| compound | symmetry | case | measured | functional | theoretical minimum direct band gap [eV] |
|---|---|---|---|---|---|
| Hf$_3$GeO$_8$ | I-42m, tetragonal | - | - | DD-RSH-CAM | 7.752 |
| AuBa$_2$As | R-3m, rhombohedral | - | - | DD-RSH-CAM | 1.118 |
| WY$_6$O$_{12}$ | R-3, rhombohedral | -1.2% uniaxial strain parallel to [0001] | - | rMGGAC | 3.849 |
| beta-cristobalite-type GeO$_2$ | I-42d, tetragonal | -1.2% uniaxial strain parallel to [001] | unstrained GeO2 (rutile, P42/mnm): band gap = 4.68 eV | r2SCAN-L | 4.207 |